DD-PBE0 on HSE06 geometries gives the (Nᵢ–Fe_Ga) defect complex in wurtzite GaN in P6₃mc, No. 186 (charge +1, spin 5/2, about C1 symmetry, nucleus: Ga with 4 N at 1.94 to 1.95 Å, 3.16 Å from the atom with the most spin) (remark: a state with opposed spins is lower; not HSE06's ground state) a ⁶⁹Ga quadrupole coupling constant of -5.06 MHz and a site spin magnetisation (Voronoi-cell integration) of 0.008 electrons.
DD-PBE0 on HSE06 geometries predicts that Be on Ga's site next to Be on Ga's site in β-Ga2O3 in C2/m (charge -1, spin 1/2, on the Ga site with 4 O at a mean 1.84 Å and the Ga site with 4 O at a mean 1.84 Å, about Cs symmetry, nucleus: Ga with 6 O at 1.94 to 2.06 Å, 3.22 Å from the atom with the most spin) has a ⁶⁹Ga quadrupole coupling constant of 7.71 MHz and a site spin magnetisation (Voronoi-cell integration) of -0.001 electrons.